Simulation summary

## Mg4Cd3O7 (space group Imm2), -0.5% uniaxial strain along [010]
DFT (r2SCAN) results
longest Cd–neighbour distance in the first coordination sphere: 2.221 Å
average lateral strain: 0.177 %

## Cd3PSb (space group Pmm2)
DFT (PBEsol) results
longest Cd–neighbour distance in the first coordination sphere: 3.510 Å